First-principles data

Task: estimate the HSE result for the N-C pair (N_O–C_O) in HfZrO4 [Pc, monoclinic] (polar orthorhombic phase, Hf and Zr in alternate (001) planes, charge 0, spin 1/2, on the O site with 2 Hf and 2 Zr at a mean 2.19 Å and the O site with 2 Hf and 2 Zr at a mean 2.19 Å, about C1 symmetry, nucleus: Hf with 6 O at 2.03 to 2.39 Å and 1 C at 2.60 Å, 2.6 Å from the atom with the most spin).
Answer: local spin population from Voronoi analysis 0.048 electrons, atomic s spin population ρ_s (PAW sphere) 0.001 electrons, site-projected net spin of p character (PAW sphere) 0.003 electrons and d contribution to the site's PAW-sphere spin magnetisation 0.030 electrons

Task: estimate the r²SCAN result for Cu replacing Si (Cu_Si) in zinc-blende SiC (net spin moment: 2 μB for charge -1, 1 μB for charge -2) (remark: the spin is unsure; from an extrapolated curve; such barriers missed their lab check, and real ones can be far lower).
Answer: hole capture barrier E_b (classical, CCD, initial charge state q = -2) 2.29 eV